DFT results

With PBEsol, we obtain for La2WN4 (space group Fddd, no. 70) a hole mass (harmonic mean over directions) of 1.284 m_e, a shear modulus (Hill average) of 35.93 GPa, a Young's modulus (Hill average) of 98.09 GPa, a Poisson's ratio (Hill average) of 0.365 and a longitudinal speed of sound in a polycrystal of 4.784 km/s.